Si(110) with a monolayer of H (one on each outermost Si atom), etch step (*Si)(*SiH)2Si• + HF(g) → (*Si)(*SiH)2SiF + H(g) (the dangling bond taking F from HF), 1.25 nm² supercell; r2SCAN+rVV10; change in outward dipole moment per cell after the reaction step and removal of any gaseous product, relative to the surface before the step -0.09 e Å
adsorbate-free β-Si3N4(10-10), etch step CH2F2(g) → CH2F (on 1 N) + F (on 1 Si), with the surface's N-Si parted (CH2F2 breaking its C-F bond), 1.32 nm² supercell; r2SCAN+rVV10; change in surface-normal dipole per cell with products adsorbed vs. the pre-reaction surface (outward positive) 0.05 e Å
Ge(111) with a monolayer of H (one on each outermost Ge atom), etch step (*Ge)GeH3 + *Ge-H → *Ge + *Ge + GeH4(g) (GeH4 leaving, with a neighbour's H; once the site has reacted with 2 H2), 1.25 nm² supercell; r2SCAN+rVV10; change Δp in the outward component of the cell's electric dipole moment from the starting surface to the activated complex 0.10 e Å; net charge on the reacting H atom at the transition state from Hirshfeld population analysis -0.07 e